First-principles data

[RPBE on r²SCAN geometries] molybdenum disilicide in I4/mmm, substitutional Ca impurity at the Mo site (remark: not checked against measurements; may not be converged with the cell's size): solution energy of Ca relative to bulk Ca and bulk Mo = 4.46 eV
[PBEsol on r²SCAN geometries] dimolybdenum carbide in Pbcn, substitutional Ag impurity at the Mo site (remark: not checked against measurements): solution energy of Ag relative to bulk Ag and bulk Mo = 2.87 eV
[DFT-r2SCAN] niobium trialuminide in I4/mmm, P interstitial defect, phosphorus in its most stable position, adjacent to 5 Al and 3 Nb, off-site displacement of host Al, uptake from PH3 with H2 evolution (remark: not checked against measurements): heat of solution without zero-point correction = 4.17 eV, ZPE-corrected solution energy = 3.99 eV
[PBEsol on r²SCAN geometries] vanadium nitride in P-6m2, substitutional Bi impurity at the N site (remark: not checked against measurements): solution energy of Bi relative to bulk Bi and N2 = 14.15 eV
[PBEsol on r²SCAN geometries] an extra W atom in fluorosilicate glass (SiOF) with 7% F, charge +2, Fermi level at mid-gap, mean over cells' lowest sites (remark: not checked against measurements; the glass is a bond-switching model): solution energy relative to bulk W = 7.89 eV, incorporation energy relative to an isolated W atom = -1.25 eV
[r²SCAN+rVV10 on r²SCAN geometries] Ga interstitial in a-Ga2O3, q = +3 e, Fermi level in mid-gap, arithmetic mean over the global-minimum sites of the cells (remark: not checked against measurements; a learned potential made the glass): solution energy relative to bulk Ga = -3.06 eV, incorporation energy relative to an isolated Ga atom = -6.09 eV
[DFT-r2SCAN] Ta2AlC in P63/mmc, Pd on Ta's site (remark: not checked against measurements): solution energy of Pd relative to bulk Pd and bulk Ta = 1.85 eV
[PBE0-D3(BJ) on r²SCAN+rVV10 geometries] GeS2 glass, one H2O molecule, min.-energy site, 1 cell, d(center–nearest atom) = 1.95 Å in pristine glass, min. contact d(O···Ge) = 1.94 Å (remark: not checked against measurements; a learned potential made the glass; bonds of the glass change): solution energy (relative to the free gas, negative if bound) = -0.81 eV
[RPBE on r²SCAN geometries] IrAl in Pm-3m, substitutional Ru impurity at the Al site (remark: not checked against measurements): solution energy of Ru relative to bulk Ru and bulk Al = 3.51 eV
[DD-PBE0 on r²SCAN geometries] extra La atom in amorphous SiOₓ with x = 1.75, total cell charge 0, mean over cells of the lowest-energy site (remark: not checked against measurements; the glass is a bond-switching model): incorporation energy relative to an isolated La atom = -3.07 eV
[r²SCAN+rVV10 on r²SCAN geometries] an extra Mn atom in amorphous Si2N2O, charge +1, Fermi level at mid-gap, mean over cells' lowest sites (remark: not checked against measurements; a learned potential made the glass; the guest binds to a flaw of the glass in some cells): solution energy relative to bulk Mn = 0.91 eV, incorporation energy relative to an isolated Mn atom = -2.54 eV
[PBEsol on r²SCAN geometries] trinickel silicide in Pm-3m, substitutional Nb impurity at the Ni site, chemical-potential range limited by precipitation of the pure elements or by vacancies forming spontaneously, without other compounds as competing phases (remark: not checked against measurements): defect formation energy of dissolved Nb, Ni-rich chemical potentials, bulk Nb reference = 1.28 eV, defect formation energy of dissolved Nb, Si-rich chemical potentials, bulk Nb reference = 0.58 eV
[RPBE on rescaled r²SCAN geometries] NiSi in Pnma, interstitial I, most stable site, I taken from HI with release of H2 (remark: not checked against measurements; the lowest interstitial has a host atom off its site, which may take a high barrier to reach; the small cell strains the interstitial, raising its energy): heat of solution without zero-point correction = 6.57 eV, energy of dissolution (r2SCAN ZPVE included) = 6.59 eV
[DFT-r2SCAN] molybdenum phosphide in P-6m2, substitutional Ag impurity at the Mo site, chemical-potential range limited by precipitation of the pure elements or by vacancies forming spontaneously, without other compounds as competing phases (remark: not checked against measurements): defect formation energy of dissolved Ag, Mo-rich chemical potentials, bulk Ag reference = 3.33 eV, defect formation energy of dissolved Ag, P-rich chemical potentials, bulk Ag reference = 1.92 eV
[DFT-r2SCAN] rhodium silicide in Pnma, substitutional Cu impurity at the Si site (remark: not checked against measurements): solution energy of Cu relative to bulk Cu and bulk Si = 2.50 eV
[PBEsol on r²SCAN geometries] Si interstitial in a-Ni60Nb40, inserted into the largest voids, then relaxed, average over sites (remark: not checked against measurements; a learned potential made the glass): solution energy relative to bulk Si = -1.27 eV, saddle-point energy of the lowest-barrier hop relative to bulk Si = 0.13 eV
[RPBE on r²SCAN geometries] hafnium diboride in P6/mmm, substitutional Be impurity at the B site, chemical-potential range limited by precipitation of the pure elements or by vacancies forming spontaneously, without other compounds as competing phases (remark: not checked against measurements; may not be converged with the cell's size): defect formation energy of dissolved Be, Hf-rich chemical potentials, bulk Be reference = -0.80 eV, defect formation energy of dissolved Be, B-rich chemical potentials, bulk Be reference = 0.67 eV
[r²SCAN+rVV10 on r²SCAN geometries] a-SiOC with 9% C and no H, with a single Co interstitial, total cell charge 0, mean over cells of the lowest-energy site (remark: not checked against measurements; the glass is a bond-switching model): solution energy relative to bulk Co = 2.26 eV, incorporation energy relative to an isolated Co atom = -2.63 eV
[DFT-r2SCAN] Zr interstitial in a-TiB2, inserted into the largest voids, then relaxed, average over sites (remark: not checked against measurements; a learned potential made the glass; the glass settled further at some sites; an estimate, as the glass settled further at some sites): solution energy relative to bulk Zr = -1.38 eV
[PBEsol on r²SCAN geometries] TiSi in Pnma, Co on Si's site, rich limits set by the pure elements or spontaneous vacancies, ignoring other compounds (remark: not checked against measurements): defect formation energy of dissolved Co, Ti-rich chemical potentials, bulk Co reference = -0.45 eV, defect formation energy of dissolved Co, Si-rich chemical potentials, bulk Co reference = 1.26 eV
[PBEsol on r²SCAN geometries] In interstitial in a-W2C, inserted into the largest voids, then relaxed, average over sites (remark: not checked against measurements; a learned potential made the glass; an estimate, as the glass settled further at some sites): solution energy relative to bulk In = 2.16 eV
[optB86b-vdW on r²SCAN geometries] TiAlN2 in I41/amd, substitutional vanadium impurity at the Al site, atomically ordered alloy (remark: not checked against measurements): solution energy of V relative to bulk V and bulk Al = -0.50 eV
[optB86b-vdW on r²SCAN geometries] NiAl in Pm-3m, Y on Al's site (remark: not checked against measurements): solution energy of Y relative to bulk Y and bulk Al = 1.83 eV
[DFT-r2SCAN] nickel disilicide in Fm-3m, substitutional Fe impurity at the Ni site (remark: not checked against measurements): solution energy of Fe relative to bulk Fe and bulk Ni = -0.45 eV